diamond cubic Si (space group Fd-3m, cubic), Y interstitial (Yᵢ), charge +1, spin 1, about C3v symmetry, nucleus: Si with 4 Si at 2.35 to 2.36 Å, 5.99 Å from the atom with the most spin, mean of 3 alike by r²SCAN on HSE06 geometries (remark: the ground state is unsure) => net spin within the atom's Voronoi cell 0.008 electrons
a-WO₃ surface (4.1 OH nm⁻²) representing the native oxide of tungsten, reaction O-H* + Ru(tmm)(CO)3 → O-Ru(CO)3(tmm·H)* (Ru(tmm)(CO)3 = tricarbonyl(trimethylenemethane)ruthenium) at a full inhibitor layer of butylphosphonic acid (bound by BuPO3H2 + OH* → PC4H10O3* + H2O; 1.4 per nm²), less one molecule per cell,, 1.46 nm² surface unit cell, gas-phase pressure of 10 Pa by transition-state theory on rev-vdW-DF2//r²SCAN+rVV10 (remark: not checked against measurements; from a constrained structure, not a true saddle; one patch of a glass that a learned potential made; with estimated vibrations) => E_a(from adsorbed state, 250 °C) in the Arrhenius rate law 0.65 eV, log10(k/s⁻¹) from the adsorbed state at 250 °C 6.7, log k_b (base 10, backward reaction, s⁻¹) at 250 °C 2.7, lg(r_f / s⁻¹) per site, reverse reaction excluded, T = 250 °C -1.7
the aqueous cleavage of the Ge-O bond of Ge(OH)3-OH by H2O2 (keeping its O-O bond), 3 further explicit waters, etchant at 1 mol/L, associative path by LC-ωPBE-D3(BJ)/SMD//B3LYP-D4 (remark: this method missed its lab check) => overall free-energy barrier ΔG‡ (25 °C, largest climb from the reactants or any earlier minimum) 69.0 kJ/mol, log₁₀(k_TST/s⁻¹) per bond (25 °C, [etchant] = 1 M) 0.7
LuPtAs (space group P63/mmc), r2SCAN structure by r²SCAN + Boltzmann transport with a constant mean free path (remark: this method missed its lab check; so anisotropic that a polycrystal's value can lie far from the mean) => ordinary R_H at 295 K (H ∥ a, low-field limit, negative if electron-like) -4.94 ×10⁻¹⁰ m³/C, ordinary weak-field Hall coefficient at 295 K with the field along the c axis (negative for electron-like carriers) 26.1 ×10⁻¹⁰ m³/C, ordinary Hall coefficient R_0 in the weak-field limit at 295 K, averaged over directions (negative for electron-like carriers) 5.40 ×10⁻¹⁰ m³/C
In-doped wurtzite AlN with In on 50% of cation sites, zero stress, single Al₂₄In₂₄N₄₈ SQS, lowest-energy unconstrained switching path found, 48 f.u. reversed by HSE06 on r²SCAN+rVV10 geometries (remark: not checked against measurements) => ferroelectric switching barrier 89.0 meV per formula unit
amorphous Ga2O3, O atom (bonded to 3 Ga; 3.07 Å from the defect) at interstitial H (charge -1; as H on metal; nearest metals Ga at 1.5 Å, Ga at 2.9 Å, Ga at 2.9 Å, Ga at 3.0 Å and Ga at 3.3 Å) by r2SCAN (remark: not checked against measurements; a learned potential made the glass; usually not the lowest form at this charge; without the cell's charged background, about 0.2 eV higher per unit of positive charge; with the core hole its sign may differ) => O 1s binding energy shift in the initial-state approximation, relative to the O mean in the pristine film -0.13 eV, change in the atom's initial-state O 1s binding energy on introducing the defect -0.22 eV
β-Si₃N₄(0001) slab carrying 6.0 OH and 6.0 NH surface groups per nm², reaction O-H* + Hf(NMe2)4 → O-Hf(NMe2)3* + HNMe2 (Hf(NMe2)4 = tetrakis(dimethylamido)hafnium) at a full inhibitor layer of (dimethylamino)trimethylsilane (bound by SiMe3(NMe2) + H* → SiC3H9* + C2H7N; 2.0 per nm²), less one molecule per cell,, 1.50 nm² supercell by r²SCAN+rVV10 (remark: not checked against measurements; from a constrained structure, not a true saddle; the slab has a lower form) => E_TS relative to the separated reactants -1.19 eV, activation energy from the adsorbed state 0.17 eV, ΔE_TS, inhibited minus uninhibited surface, each at its best site -0.24 eV
an N dangling bond (backed by two Al and one Ga) near the interface of Si3N4 on the polar faces of Al0.25Ga0.75N, 1.0 Å into the Al0.25Ga0.75N from interface 2, the N face, (000-1), of Al0.25Ga0.75N against Si3N4 by r2SCAN (remark: one site in one model; shallow levels aren't counted) => energetically favoured charge state with E_F at the top of the Al₀.₂₅Ga₀.₇₅N valence band 0.00 e, favored charge state under n-type-limit conditions, E_F = E_C of Al₀.₂₅Ga₀.₇₅N -1 e
fluorine–sodium neutral-atom pair in isolation, unrestricted formalism, lowest electronic state obtained by scalar-relativistic r²SCAN => expectation value of the S² operator with the atoms 0.8 Å apart 0.00, expectation value of the S² operator with the atoms 0.9 Å apart 0.00, expectation value of the S² operator with the atoms 1 Å apart 0.70, expectation value of the S² operator with the atoms 1.1 Å apart 0.15, expectation value of the S² operator with the atoms 1.2 Å apart 0.00, expectation value of the S² operator with the atoms 1.3 Å apart 0.00
cobalt–lead neutral-atom pair in isolation, lowest-energy state found, classical scattering from the repulsive branch, Co incident on Pb at rest, as a function of laboratory energy by scalar-relativistic r²SCAN (remark: not checked against measurements) => nuclear stopping cross section at 128 eV 210 eV Å², nuclear stopping cross section at 385 eV 401 eV Å², nuclear stopping cross section at 1284 eV 743 eV Å², nuclear stopping cross section at 3853 eV 1240 eV Å²
clean (110) facet of W, tetrakis(dimethylamido)zirconium adsorbed on a full inhibitor layer of acetylacetone (enol) (bound by Hacac → C5H7O2* + ½ H2; 2.7 per nm²), 1.48 nm² supercell by optB88-vdW//r²SCAN+rVV10 (remark: not checked against measurements) => adsorption energy for molecular (undissociated) adsorption, negative if favorable -0.94 eV
vapor-phase ligand metathesis of ScBr₃ with SiH₂Cl₂ giving ScBr₂Cl and SiH₂BrCl by transition-state theory with Eckart tunneling on ωB97M-V//ωB97X-D3(BJ) (remark: not checked against measurements) => decadic logarithm of the fraction of reactive collisions in the infinite-pressure limit at 100 °C -7.2, decadic logarithm of the fraction of reactive collisions in the infinite-pressure limit at 200 °C -6.8, decadic logarithm of the fraction of reactive collisions in the infinite-pressure limit at 300 °C -6.5, decadic logarithm of the fraction of reactive collisions in the infinite-pressure limit at 400 °C -6.3
the gas-phase silylation MoO2Br2 + SiH4 → MoO2(SiH3)Br + HBr by CCSD(T)//ωB97X-D3(BJ) (remark: not checked against measurements; its basis overbinds saddles with such heavy atoms, so the barrier is probably too low) => 298 K activation enthalpy for the singlet channel measured from the separated-reactant asymptote 159.8 kJ/mol
amorphous SiO2 with 4.1 OH per nm², reaction [C6H4N3]* + MoO2Cl2 → Cl* + [C6H4N3]MoO2Cl at a full inhibitor layer of benzotriazole (bound by benzotriazole + OH* → C6H4N3* + H2O; 2.1 per nm²), less one molecule per cell,, 1.45 nm² cell by rev-vdW-DF2//r²SCAN+rVV10 (remark: not checked against measurements; one patch of a glass that a learned potential made; the reference layer relaxed to a lower form; the separated products may be too high; the slab has a lower form) => reaction energy from the separated reactants to the separated products 0.80 eV
L21 GaCu₂Sc, r2SCAN-optimized geometry by r2SCAN => G/A (ballistic) across (001) 0.555 ×10¹⁵ S/m², G/A (ballistic) across (110) 0.566 ×10¹⁵ S/m², G/A (ballistic) across (111) 0.600 ×10¹⁵ S/m²
baddeleyite-type HfO₂, substitutional Y impurity at the Hf site (Y_Hf), charge +1, spin 1, about C1 symmetry, nucleus: Hf with 7 O at 2.04 to 2.18 Å, 3.82 Å from the atom with the most spin by HSE06 (remark: a lower, rearranged state exists; the isotropic part lacks core polarization) => ¹⁷⁷Hf HFC principal value A_ii (lowest in magnitude) -11.6 MHz, ¹⁷⁷Hf A-tensor eigenvalue of intermediate magnitude -12.8 MHz, hafnium-177 hyperfine interaction tensor eigenvalue farthest from zero -12.8 MHz